Computed values

- spherocobaltite (cobalt carbonate), reaction: cathode_Li: the RPA on a reaction (on r²SCAN's orbitals) average potential for lithium uptake down to 1.5 V in the random phase approximation 2.64 V
- Ba2SnF8 (C2/m, monoclinic): the RPA on a reaction (on r²SCAN's orbitals, with some energies from r²SCAN) (remark: from its rivals) average potential for lithium uptake down to 1.5 V in the random phase approximation 2.86 V
- PbBeF6 (P-1, triclinic), reaction: cathode_Li: the RPA on a reaction (on r²SCAN's orbitals, with some energies from r²SCAN) (remark: from its rivals and with the correction of another form of a product) average potential for lithium uptake down to 1.5 V in the random phase approximation 4.05 V